When a surface Co atom (bonded to 9 Co, and to Cl and Hf of the adsorbate; 0.1 Å above the adsorbate-free surface's top heavy atom; one of 2 alike) beside intact adsorbed HfCl4 on adsorbate-free Co (0001) facet (coverage 1.19 × 10¹⁴ cm⁻²) is calculated with RPBE ΔSCF on r2SCAN+rVV10 geometries (remark: its lab check passed, but had no case like this; its calibration, in a metal, may not carry over; about the mean of a spin-split line), the Co 2p3/2 binding energy (referenced to the Fermi level, calibrated to one measured line) is 778.12 eV.
When a surface Co atom (bonded to 7 Si, and to Si of the adsorbate; 0.4 Å below the adsorbate-free surface's top heavy atom) beside reacted SiH3(NiPr2) (split into C6H16NSi (on Co and Si) and H (on Co and Si)) on bare CoSi2(111), ending in a Si-Co-Si trilayer (coverage 0.91 per nm²) is calculated with PBEsol ΔSCF on r2SCAN+rVV10 geometries (remark: its lab check passed, but had no case like this; its calibration, in a metal, may not carry over; other products may be lower), the Co 2p3/2 binding energy (referenced to the Fermi level, calibrated to one measured line) is 778.69 eV.